DFT results

We ran PBEsol on orthorhombic PdSn₄ (No. 68) and found that its phonon-limited electrical resistivity at 300 K in the lowest-resistivity direction is 21.13 micro-ohm cm, its resistivity anisotropy ρ_max/ρ_min is 1.19, its electron-phonon resistivity at 77 K in the Ziman approximation is 4.79 micro-ohm cm, its relative temperature coefficient of the electron-phonon resistivity, d(ln ρ)/dT, at 300 K is 0.344 % per K, its electron mean free time in the Drude model at 300 K is 9.9 fs and its PBEsol plasma energy is 4.64 eV.